First-principles data

Crystal  Space group  Method  Electron effective mass m* [m0]
RbAgO  #139  DFT-PBEsol  0.50